First-principles data

| compound | space group | theory | highest polar longitudinal frequency [cm-1] |
|---|---|---|---|
| calcium ruthenium oxide (CaRuO₄) | #141 | r2SCAN and HSE06 | 884 |
| ClH₂O₂Yb | #62 | r2SCAN+rVV10 and HSE06 | 3706 |
| niobium rhodium gallium antimonide (Nb₂Rh₂GaSb) | #122 | r2SCAN meta-GGA | 274 |
| Fe2P2O7 | P21/c | r2SCAN+U and HSE06 | 1217 |
| CdI2-type magnesium diiodide | #164 | r2SCAN and r2SCAN+rVV10 | 291 |
| bismuth gallium oxide (BiGaO₃) | #161 | r2SCAN meta-GGA | 616 |
| lanthanum hafnium oxide | #36 | r2SCAN meta-GGA | 786 |
| LiSr3Be3(BO3)3F4 | R3m | r2SCAN meta-GGA | 1386 |
| MnP4O11 | P21/c | r2SCAN+U and HSE06 | 1406 |
| ordered Cd₀.₅Zn₀.₅Te | #160 | r2SCAN and r2SCAN+rVV10 | 195 |
| strontium cadmium arsenide (Sr₂CdAs₂) | #36 | r2SCAN and r2SCAN+rVV10 | 213 |
| C₄H₁₀CaN₂O₅ | #2 | r2SCAN and r2SCAN+rVV10 | 3559 |
| pyrostilpnite silver orthothioantimonite | - | r2SCAN meta-GGA | 346 |
| CoEr₂O₁₄S₂Te₂ | #2 | r2SCAN+U and HSE06 | 1227 |
| iron orthoniobate | #12 | r2SCAN+U and HSE06 | 1005 |